Calculated properties

Compound, Case, Functional, Remark, Computed occupied–unoccupied gap of the doped cell on the sampled k-grid [eV]
carbon-doped SiGe (F-43m) with a dopant concentration of 8.7×10²⁰ atoms/cm³ (3.7% of the germanium replaced), "non-SOC calculation, ordered alloy host at its undoped r2SCAN lattice constants, periodic neutral impurity array", HSE06 on r2SCAN geometries, not checked against measurements; other states lie between the host-like edges, 0.684